[HSE06] VTi2Si2C5 [P3m1], -1.5% biaxial strain in the (11-20) plane: magnetization M = 0.08 Bohr magnetons per atom
[r²SCAN] CuGd2O4 [I4/mmm]: average DOS within approximately ±0.2 eV of the Fermi level = 0.098 states/eV per atom, spin polarization around the Fermi energy = -3.82 %, maximum local spin moment = 6.746 μB
[r²SCAN] Cu2Mg3P4Pb2 [P-3m1]: crystal density = 5.594 g/cm^3, mean distance to the closest neighbouring atom = 2.565 Å, a-axis lattice constant = 3.911 Å, lattice parameter c = 16.54 Å, average nearest-neighbor distance at the 7-coordinate Pb site = 3.371 Å
[r²SCAN] As2CaNi2 [P4/nmm]: crystal density = 6.290 g/cm^3, mean distance to the closest neighbouring atom = 2.523 Å, a-axis lattice constant = 4.131 Å, lattice parameter c = 9.507 Å, average distance from the Ni site to its first coordination shell = 2.385 Å
[r²SCAN] NTa3Zn [Cmcm]: d_max from Zn to its first coordination shell = 2.730 Å
[r2SCANh] F5GaNi [Immm], lattice parameters set to ZnGaF5 values: calculated E_gap = 4.42 eV
[r2SCAN+rVV10] Au3O4Sb [P-43n]: average DOS within approximately ±0.4 eV of the Fermi level = 0.493 states/eV per atom
[GGA-PBEsol] Ni6Zr7 [R-3m]: average DOS within approximately ±0.4 eV of the Fermi level = 1.012 states/eV per atom
[GGA-PBEsol] Ti4IrCo [P4/mmm] (remark: doubtful): maximum local spin moment = 0.303 μB
[GGA-PBEsol] In6S2Se3 [R-3m]: average DOS within approximately ±0.4 eV of the Fermi level = 0.275 states/eV per atom
[r²SCAN] NbNi4V [Pmmn]: volume per atom = 12.0 Å^3/atom
[LDA] Hf2IrSi2 [C2/m]: average DOS within approximately ±0.2 eV of the Fermi level = 0.478 states/eV per atom